Crystal	Space group	System	Method	Remark	Result
zincblende Si0.5Ge0.5	F-43m	substitutional Sn impurity at the Ge site, chemically ordered alloy, most stable configuration at every charge state	HSE06	the same atoms are lower as another defect; not checked against measurements	relaxation volume (charge 0) 10.5 Å³; slope of the formation energy with tensile biaxial strain in the (001) plane (charge 0) -72 meV/%; slope of the formation energy with tensile strain under uniaxial stress along [110] (charge 0) -35 meV/%
cleavage of the NiPr2–Si2H5 bond in gas-phase Si2H5(NiPr2)	-	parent molecule: (diisopropylamino)disilane	CCSD(T)//ωB97X-D3(BJ)	not checked against measurements	bond dissociation energy at 0 K 3.65 eV
nickel monoaluminide	Pm-3m	S in an interstitial position	r2SCAN + defect scattering theory	not checked against measurements	residual resistivity in the dilute limit 13.7 μΩ cm per at.%
interstitially incorporated Cu in amorphous InGaZnO4	-	charge q = +1, E_F − E_VBM = E_g/2, mean of the per-cell minimum-energy sites	DD-PBE0 on r2SCAN geometries	not checked against measurements; a learned potential made the glass	solution energy (against a free Cu atom) -3.89 eV
reaction Ru(CH2CHCHCH2)(PhEt)* → Ru(CH2CHCHCH2)* + PhEt* on Ru(0001) precovered with 7.5 NH per nm²	-	1.59 nm² cell, PhEt: ethylbenzene	RPBE//rev-vdW-DF2	the saddle is mainly another motion than the bond's breaking	energy of the transition state relative to the gas-phase reactant 3.00 eV; energy of the transition state less that on the clean surface, both relative to the gas 3.32 eV
an isolated pair of neutral Ge and Bi atoms	-	lowest electronic state found	scalar-relativistic r2SCAN	-	energy of the next electron configuration found above the lowest (2.2 Å apart) 0.32 eV
polar orthorhombic (Pca21) Hf0.25Zr0.75O2 with uncompensated vacancies on 6.25% of the O sites	-	stress-free, one quasi-random Zr24Hf8O60 cell, single domain, axis 1 the long one and 3 along the polarization as counted from fluorite	LDA	not checked against measurements	piezoelectric constant e33 -2.34 C/m²; piezoelectric constant e31 -1.04 C/m²; piezoelectric constant e32 -1.60 C/m²; piezoelectric constant e15 -0.17 C/m²; piezoelectric constant e24 0.69 C/m²
cleavage of the TaCl5–C2H4 bond in gas-phase TaCl5(C2H4)	-	-	B2GP-PLYP-D3(BJ)//ωB97X-D3(BJ)	not checked against measurements	bond dissociation energy at 0 K 0.36 eV
Al adatom on free-standing monolayer 2H-WS2	-	-	HSE06	a shallow level, mostly set by the cell's size; depends on the cell's size; such values missed their lab check	transition level above valence band (+1/0) 1.84 eV; transition level below conduction band (+1/0) 0.52 eV; transition level relative to the vacuum level (+1/0) -4.27 eV
interstitial H in amorphous In-Ga-Zn oxide (In:Ga:Zn = 3:2:1)	-	174-atom sample no. 4	DD-PBE0	a learned potential made the glass; not checked against measurements	transition level below conduction band (+1/-1, between each charge's most stable site, counting only the hydride at -1) -0.69 eV; transition level below conduction band (+1/-1, between each charge's most stable site) -0.41 eV
non-crystalline Al2O3 carrying 7.2 OH per nm² of surface	-	B atom (bonded to 3 Cl, and to O of the surface) of intact adsorbed BCl3, coverage 0.90 × 10¹⁴ cm⁻²	r2SCAN ΔSCF on r2SCAN+rVV10 geometries	its lab check passed, but had no case like this; one small patch, and a learned potential made the glass; the surface is metastable, as it has a lower form; a bond of the surface opens	core-level B 1s binding energy (from the vacuum level of the adsorbate-free surface, calibrated to one measured line) 198.09 eV
gas-phase dissociative electron attachment e⁻ + GaMe2(OtBu) → GaMe(OtBu)⁻ + CH3	-	-	r2SCAN-D4//ωB97X-D3(BJ)	not checked against measurements	thermochemical threshold energy at 0 K 1.54 eV
2×1-reconstructed (100) face of silicon with one hydrogen atom chemisorbed on every dimer atom	-	band of the bend of CH bonded to two C and Hf (mixed with the rock of CH3 bonded to N; the 2nd highest in wavenumber of 6 such; one mode per cell) at the reacting site after the step Si-H* + HfCp(NMe2)3 → Si-Hf(C5H5)(NMe2)2* + HNMe2, simulation cell of 1.2 nm²	rev-vdW-DF2	the product may have lower forms	harmonic wavenumber 1242 cm-1
W-substituted IrAl(110) (one Al replaced in the terminating Al/Ir plane)	-	-	rev-vdW-DF2	this method missed its lab check on pure metals	substitution energy (W taken from solid W, Al returned to solid Al) 2.42 eV; segregation energy (from the like site 4.4 Å deep, negative if this site is favored) -0.84 eV
amorphous InGaZnO4	-	In atom (bonded to 5 O; 3.08 Å from the defect) at interstitial H (charge -1; as H on metal; nearest metals Zn at 1.6 Å, Ga at 1.8 Å, Ga at 2.7 Å, In at 3.1 Å and Ga at 3.3 Å)	LAK on r2SCAN geometries	such values missed their lab check, which had only other elements; a learned potential made the glass; usually not the lowest form at this charge	quadrupole coupling C_Q of ¹¹⁵In -215 MHz
Ge(111), with one Cl on each top Ge atom	-	etch step (*Ge)3GeCl + H(g) → (*Ge)2GeHCl + *Ge• (H• breaking the Ge-Ge back bond), 1.25 nm² cell	transition-state theory on rev-vdW-DF2//r2SCAN+rVV10	r2SCAN+rVV10 missed its lab check on barriers; semilocal DFT tends to lower or remove radicals' barriers; the saddle may be that of another motion	log10 of the rate of crossing the barrier in s⁻¹ (from the gas at 1 Torr, per free site, 25 °C) 3.5; log10 of the rate of crossing the barrier in s⁻¹ (from the gas at 1 Torr, per free site, 250 °C) 4.2; log10 of the rate of crossing the barrier in s⁻¹ (from the gas at 1 Torr, per free site, 600 °C) 4.6
amorphous Si3N4 with 4.3 NH2 and 4.3 NH per nm²	-	TiBr4 adsorbed, 1.16 nm² cell	rev-vdW-DF2//r2SCAN+rVV10	not checked against measurements; includes a surface proton's move; one patch of a glass that a learned potential made; the slab has a lower form	molecular adsorption energy (negative if bound) -1.56 eV
amorphous HfO2 with 6.7 OH per nm²	-	reaction [C5H7O2]* + HfCp(NMe2)3 → NMe2* + [C5H7O2]Hf(C5H5)(NMe2)2* (HfCp(NMe2)3 = (cyclopentadienyl)tris(dimethylamido)hafnium) at a full inhibitor layer of acetylacetone (enol) (bound by Hacac + OH* → C5H7O2* + H2O; 3.3 per nm²), 1.19 nm² cell, gas at 10 Pa	transition-state theory on optB88-vdW//r2SCAN+rVV10	not checked against measurements; a higher saddle may lie on the way; from a constrained structure, not a true saddle; one patch of a glass that a learned potential made; the product can fall back, so it assumes a further step that takes 1 s; with estimated vibrations	log10 of the net rate per site in s⁻¹, ignoring competing reactions (150 °C) -22.7; log10 of the net rate per site in s⁻¹, ignoring competing reactions (250 °C) -21.9; log10 of the net rate per site in s⁻¹, ignoring competing reactions (350 °C) -21.7
decomposition of adsorbed Mo(CH2CHCH2)(CO) to adsorbed Mo(CH2CHCH2) and adsorbed CO on the Mo(110) surface	-	-	harmonic transition-state theory on rev-vdW-DF2	this method missed its lab check on barriers	log10 of the forward rate constant in s⁻¹ (200 °C) 2.9; log10 of the forward rate constant in s⁻¹ (300 °C) 4.8; log10 of the forward rate constant in s⁻¹ (400 °C) 6.1; log10 of the backward rate constant in s⁻¹ (300 °C, per site at unit coverages) 8.9
F-terminated Si dangling bond (Si2O≡Si-F) near the HfO2/Si(001) interface	-	d = 0.5 Å into Si, interface 1: upper Si(001)/HfO2	HSE06	one site in one model; the site was built around H, so may be tight; a lower structure may be missing; not checked against measurements	binding energy (positive if bound) relative to interstitial F 7.9 Å into the Si (Fermi level at the VBM of Si) 2.58 eV; binding energy (positive if bound) relative to interstitial F 7.9 Å into the Si (Fermi level at mid-gap of Si) 3.43 eV; binding energy (positive if bound) relative to interstitial F 7.9 Å into the Si (Fermi level at the CBM of Si) 3.39 eV
substitutional P on Mo sites at the (112)[1-10] symmetric tilt grain boundary of C11b-MoSi2	-	one solute per 0.82 nm² of boundary area	PBEsol	not checked against measurements; the solute relaxes over 1 Å off that site	segregation energy from a substitutional site in bulk MoSi2 (negative if bound) (most stable site) -2.42 eV
gaseous Ru(NH3)	-	name: ammineruthenium	r2SCAN-D4//ωB97X-D3(BJ)	not checked against measurements	anion vertical detachment energy (the anion is in loosely held pieces) 1.00 eV
gas-phase reaction Be(NMe2)2 → BeH(NMe2) + MeN=CH2	-	-	transition-state theory on ωB97M(2)//PBE0-D3(BJ)	not checked against measurements; the saddle lies below the separated products	log10 of the high-pressure rate constant in s⁻¹ (200 °C) -5.5; log10 of the high-pressure rate constant in s⁻¹ (300 °C) -2.1; log10 of the high-pressure rate constant in s⁻¹ (400 °C) 0.3
a free-standing (11-20) film of 10 cation layers cut from wurtzite (P63mc) ZnO	-	with 3 H2O taken up on each face per 29 Å² cell	LDA on r2SCAN+rVV10 geometries	not checked against measurements	energy relative to the bulk wurtzite (P63mc) phase and free H2O at 0 K -198.6 meV per cation
CH3N(CH)NH2 adsorbed on W(110)	-	-	optB88-vdW//rev-vdW-DF2	the same calculation in rev-vdW-DF2 missed its lab check	formation energy (against CH4(g), NH3(g) and H2(g)) 1.46 eV
O-site F dopant in amorphous InGaZnO (In/Ga/Zn = 2/3/1)	-	O site, first shell in the undefected cell: 2 Ga at 1.95, 2.12 Å + 2 In at 2.13, 2.30 Å	r2SCAN	a learned potential made the glass; not checked against measurements; one site in one model	reaction energy of filling the O vacancy (negative if favourable) (from ½F2, charge 0 when empty and +1 when filled, Fermi level at the conduction band minimum) -4.93 eV; reaction energy of filling the O vacancy (negative if favourable) (from ½F2, charge +2 when empty and +1 when filled, Fermi level at the conduction band minimum) -4.75 eV
HfZrO4	Pc	Ga on Hf's site, polar orthorhombic phase, Hf and Zr in alternate (001) planes, charge -2, spin 1/2, about C1 symmetry, nucleus: Ga with 3 O at 1.96 to 2.12 Å, part of the defect and with the most spin	r2SCAN on HSE06 geometries	this charge is never the stable one	quadrupole coupling eQVzz/h of ⁶⁹Ga 18.9 MHz; net spin on the atom (in its Voronoi cell) 0.479 electrons
dissociative step AlH → Al + H with all species adsorbed on Al/Rh-terminated RhAl(110)	-	-	r2SCAN+rVV10//rev-vdW-DF2	the same calculation in rev-vdW-DF2 missed its lab check	activation barrier from the adsorbed reactant 0.37 eV
aqueous conversion of [VO2(C3H2O4)(H2O)]⁻ (distorted trigonal bipyramidal, singlet, ligand bound by 2 carboxyl O) to [VO2(C3H3O4)(OH)]⁻ (tetrahedral, singlet, ligand bound by 1 carboxyl O, protonated at carboxyl O)	-	balanced by liquid water; ligand, in any protonation state: malonate	PBE0-D3(BJ)/SMD//B3LYP-D4 with no outer waters	not checked against measurements	standard Gibbs energy change at 25 °C -5.8 kJ/mol
HfF4(100) slab	-	reaction Hf(Me2amd)* + 3 F* → Hf vacancy + HfF3(Me2amd)(g) (Me2amd = N,N'-dimethylacetamidinate) at a top Hf atom (originally bonded to 6 F), cell area 1.52 nm²	HSE06-D3(BJ)//r2SCAN+rVV10	not checked against measurements	desorption energy of the etch product 3.88 eV
TaSi2	P6222	Na on Si's site	optB86b-vdW on r2SCAN geometries	not checked against measurements	solution energy (against bulk Na and bulk Si) 2.96 eV
one Ru atom on free-standing monolayer 1H-MoS2 with three empty S columns about one ring	-	where it lands	r2SCAN+rVV10	this method missed its lab check	distance from the sheet's mid-plane 1.41 Å